DFT results

When CaMnO6Te (P312) is calculated with HSE06 hybrid DFT, the energy of formation is -1.82 eV per atom. When GeMnZr (P-62m) is calculated with r2SCAN meta-GGA, the energy of formation is -0.71 eV per atom. When BiCaIn2 (P4/mmm) is calculated with r2SCAN+rVV10, the energy of formation is -0.46 eV per atom. We ran r2SCAN+rVV10 on ordered Mg0.5Zn0.5O (Pmc2_1) and found that its energy of formation is -2.28 eV per atom. We ran r2SCAN meta-GGA on Hf3O32Sr24W (P4/mmm) and found that its energy of formation is -3.08 eV per atom. We ran r2SCAN meta-GGA on Sc2CdGe2 (P4/mbm) and found that its energy of formation is -0.68 eV per atom. We ran r2SCAN meta-GGA on BaS3 (P-421m) and found that its energy of formation is -1.28 eV per atom. When Cs4O4Os (C2/m) is calculated with r2SCAN meta-GGA, the energy of formation is -1.41 eV per atom. When TlFe(BO3)2 (R-3) is calculated with r2SCAN+U, the energy of formation is -2.00 eV per atom. We ran r2SCAN+rVV10 on C3PbTi4 (P6_3/mmc) and found that its energy of formation is -0.88 eV per atom. When CrRhTi2 (P4/mmm) is calculated with r2SCAN meta-GGA, the energy of formation is -0.47 eV per atom. When monoclinic O4WZn is calculated with r2SCAN meta-GGA, the energy of formation is -2.14 eV per atom. In the lab, it shows a formation enthalpy of -1273.8 kJ/mol, or -2.2003 eV/atom (monoclinic, 298 K). When Cd24Hg7Se32Zn (P-43m) is calculated with r2SCAN+rVV10, the energy of formation is -0.62 eV per atom. We ran r2SCAN+rVV10 on arsenopyrite-type RhSb2 and found that its energy of formation is -0.51 eV per atom. When RhSbY (F-43m) (no spin) is calculated with r2SCAN meta-GGA, the energy of formation is -1.05 eV per atom. We ran r2SCAN+rVV10 on Cd8IrTe12Zn3 (P1) and found that its energy of formation is -0.39 eV per atom.